Within PBEsol+DMFT, tetragonal Sn3FeCa (100) (I4mm) (d_slab = 9.4 Å) is found to have a largest instantaneous moment of a d shell of 2.084 μB and a mass enhancement of the quasiparticles of 2.134. Within vdW-DF-cx, cubic CrW3 (110) (Fm-3m) (d_slab = 8.7 Å) is found to have a work function of 4.62 eV. Within PBEsol, rhombohedral RhTi2N (11-20) (R-3m) (d_slab = 8.7 Å) is found to have a work function of 3.60 eV. Within r2SCAN+D3(BJ), a two-dimensional structure of monoclinic Mo2NbS2Se4 (Cm) (number of layers: 2) is found to have a density of states within about 0.2 eV of the Fermi level of 0.422 states/eV per atom.